Calculated properties

According to B2GP-PLYP-D3(BJ)//ωB97X-D3(BJ), the gas-phase dissociative electron attachment e⁻ + Cr(C6H6) → Cr⁻ + C6H6 (remark: not checked against measurements) has a thermochemical threshold at 0 K of -0.21 eV.

At the r2SCAN-D4//ωB97X-D3(BJ) level, the gas-phase dissociative electron attachment e⁻ + AsMe2(tBu) → AsMe(tBu) + CH3⁻ (remark: not checked against measurements) shows a thermochemical threshold at 0 K of 2.65 eV.

At the r2SCAN-D4//ωB97X-D3(BJ) level, the gas-phase dissociative ionization e⁻ + HfF(NMe2) → HfF + NMe2⁺ (rearranged) + 2 e⁻ (remark: not checked against measurements) shows a thermochemical threshold at 0 K of 9.67 eV.

At the r2SCAN-D4//ωB97X-D3(BJ) level, the gas-phase ion-pair formation e⁻ + AlCl(NMe2) → AlCl⁻ + NMe2⁺ (rearranged) + e⁻ (remark: not checked against measurements) shows a thermochemical threshold at 0 K of 7.69 eV.

According to ωB97M-V//ωB97X-D3(BJ), the gas-phase dissociative electron attachment e⁻ + Ti(NHMe)(NMe2)3 → Ti(NMe2)3⁻ + NHMe (remark: not checked against measurements; a ground state's spin is unsure) has a thermochemical threshold at 0 K of 3.42 eV.

According to ωB97M-V//ωB97X-D3(BJ), the gas-phase dissociative electron attachment e⁻ + Pd(OH)(hfac) → Pd(hfac) + OH⁻ (hfac: hexafluoroacetylacetonato) (remark: not checked against measurements) has a thermochemical threshold at 0 K of 0.53 eV.

According to B2GP-PLYP-D3(BJ)//ωB97X-D3(BJ), the gas-phase dissociative electron attachment e⁻ + SnF(hmds) → SnF⁻ + hmds (hmds: bis(trimethylsilyl)amido) (remark: not checked against measurements) has a thermochemical threshold at 0 K of 2.72 eV.

At the ωB97M-V//ωB97X-D3(BJ) level, the gas-phase dissociative electron attachment e⁻ + YH(NMe2)2 → Y(NMe2)2⁻ + H (remark: not checked against measurements) shows a thermochemical threshold at 0 K of 2.40 eV.

At the ωB97M-V//ωB97X-D3(BJ) level, the gas-phase dissociative electron attachment e⁻ + NbCl5(NCMe) → NbCl4(NCMe) + Cl⁻ (NCMe: acetonitrile) (remark: not checked against measurements) shows a thermochemical threshold at 0 K of -0.90 eV.

According to r2SCAN-D4//ωB97X-D3(BJ), the gas-phase ion-pair formation e⁻ + ZrCl3(dmae) → ZrCl2(dmae)⁺ + Cl⁻ + e⁻ (dmae: 2-dimethylaminoethoxo) (remark: not checked against measurements) has a thermochemical threshold at 0 K of 7.05 eV.

At the CCSD(T)//ωB97X-D3(BJ) level, the gas-phase dissociative ionization e⁻ + PMe2(OSiMe3) → PMe2⁺ + OSiMe3 + 2 e⁻ (remark: not checked against measurements) shows a thermochemical threshold at 0 K of 12.31 eV.

According to r2SCAN-D4//ωB97X-D3(BJ), the gas-phase dissociative electron attachment e⁻ + SbMe2(NEt2) → SbMe(NEt2) + CH3⁻ (remark: not checked against measurements) has a thermochemical threshold at 0 K of 2.30 eV.

At the B2GP-PLYP-D3(BJ)//ωB97X-D3(BJ) level, the gas-phase dissociative electron attachment e⁻ + Si(OMe)3(acac) → Si(OMe)3 + acac⁻ (acac: acetylacetonato) (remark: not checked against measurements) shows a thermochemical threshold at 0 K of 1.63 eV.

At the r2SCAN-D4//ωB97X-D3(BJ) level, the gas-phase dissociative ionization e⁻ + SbH(NEtMe)2 → Sb(NEtMe)2 + H⁺ + 2 e⁻ (remark: not checked against measurements) shows a thermochemical threshold at 0 K of 16.19 eV.

At the CCSD(T)//ωB97X-D3(BJ) level, the gas-phase dissociative electron attachment e⁻ + Htriaz → triaz⁻ + H (parent molecule: 1,3-diisopropyltriazene, triaz: the neutral radical of the 1,3-diisopropyltriazenido ligand) (remark: not checked against measurements) shows a thermochemical threshold at 0 K of 1.95 eV.

According to ωB97M-V//ωB97X-D3(BJ), the gas-phase ion-pair formation e⁻ + NbF5(NMe3) → NbF4(NMe3)⁺ + F⁻ + e⁻ (remark: not checked against measurements) has a thermochemical threshold at 0 K of 8.90 eV.

According to PBE0-D3(BJ)//ωB97X-D3(BJ), the gas-phase ion-pair formation e⁻ + W(C2Me2)(CO)5 → W(CO)5⁻ + MeC≡CMe⁺ + e⁻ (C2Me2: 2-butyne) (remark: not checked against measurements) has a thermochemical threshold at 0 K of 8.23 eV.

According to CCSD(T)//ωB97X-D3(BJ), the gas-phase ion-pair formation e⁻ + ZrCl2(OiPr) → ZrCl(OiPr)⁺ + Cl⁻ + e⁻ (remark: not checked against measurements) has a thermochemical threshold at 0 K of 8.20 eV.

At the CCSD(T)//ωB97X-D3(BJ) level, the gas-phase dissociative ionization e⁻ + BMe3(SMe2) → BMe2(SMe2) + CH3⁺ + 2 e⁻ (remark: not checked against measurements) shows a thermochemical threshold at 0 K of 13.62 eV.

At the PBE0-D3(BJ)//ωB97X-D3(BJ) level, the gas-phase ion-pair formation e⁻ + YH(NEtMe)2 → Y(NEtMe)2⁺ (rearranged) + H⁻ + e⁻ (remark: not checked against measurements) shows a thermochemical threshold at 0 K of 7.18 eV.

According to CCSD(T)//ωB97X-D3(BJ), electron-impact cracking of Se(CF3)2 gas to Se(CF3)⁺ + CF3 + 2e⁻ (remark: not checked against measurements) has a thermochemical threshold at 0 K of 12.65 eV.

At the CCSD(T)//ωB97X-D3(BJ) level, the electron-attachment-induced cleavage of vapor-phase TaCl5(PH3) into neutral TaCl4(PH3) and the atomic chlorine anion (remark: not checked against measurements) shows a thermochemical threshold at 0 K of 0.12 eV.

According to CCSD(T)//ωB97X-D3(BJ), the gas-phase ion-pair formation e⁻ + GeMe3(OMe) → GeMe3⁺ + OCH3⁻ + e⁻ (remark: not checked against measurements) has a thermochemical threshold at 0 K of 8.92 eV.

At the B2GP-PLYP-D3(BJ)//ωB97X-D3(BJ) level, the gas-phase dissociative ionization e⁻ + HfEt(NMe2) → HfEt + NMe2⁺ (rearranged) + 2 e⁻ (remark: not checked against measurements; the spin-orbit correction may lower a closed shell slightly too much) shows a thermochemical threshold at 0 K of 9.85 eV.